compound; space group; case; method; remark; result
hexagonal LuCo₃P₂; P6/mmm; -; PBE; doubtful; spin polarisation near the Fermi level 22.87 %
orthorhombic BaSrRu₂O₆; Imm2; (001) plane strained biaxially by +1%; LDA; -; "spin polarisation near the Fermi level 2.09 %; largest spin moment on one atom 0.655 μB; energy relative to the unstrained cell 2.028 meV/atom; mean in-plane stress, positive in tension 2.939 GPa"
tetragonal Mn₆CuZnN₂; P4/mmm; -; LDA; -; spin polarisation near the Fermi level 7.10 %
LiMg2Mn3O8; R3m; -3.6% biaxial strain in the (0001) plane, other dimensions held; PBEsol; doubtful: the average over energy may be far from the value at the Fermi level itself, and can even change the other way; spin polarisation near the Fermi level -98.37 %